HISS predicts that a (001) thin film of LiCaAs (thickness ≈ 8 Å, Sr substituted for the outermost Ca) has an ionization energy of 2.3 eV.
HSE06 hybrid DFT gives the (11-20) surface of MgCd4S3Se2 (R3m) (6.3 Å film) an electron affinity of 3.6 eV.
Experiment gives undoped Cu2ZnSiS4 (orthorhombic, wurtzite-derived, Pmn21) a band gap of 3.25 eV. DD-RSH-CAM gives Ni(Cu) in wurtz-stannite Cu2ZnSiS4 (substituted fraction x = 1/8) a theoretical widest gap near the Fermi level of 3.057 eV, a theoretical gap between filled and empty levels of 3.057 eV, a net spin moment of the cell of 1 μB and a largest spin moment on one atom of 1.007 μB.
HISS gives monoclinic MgPbBr4 (P2/m) a theoretical band gap of 4.1 eV.
HSE06 hybrid DFT gives a (100) slab of perovskite InCrO3 (8.0-Å-thick slab) (remark: not the ground state) an electron affinity of 4.3 eV.
BEEF-vdW gives trigonal In5AlN3As3 (P31m) a density of states within about 0.4 eV of the Fermi level of 0.261 states/eV per atom.
TM predicts that a neutral S vacancy (site 3 of 3) in ZrSnS3Se (Cm) (36-atom cell, from the pure elements) (remark: doubtful: it includes the strain energy of another functional's geometry) has a defect formation energy of 1.4 eV.
MS-B86bl predicts that Ta6FeGa2 (P-62m) has a density of states within about 0.4 eV of the Fermi level of 0.603 states/eV per atom.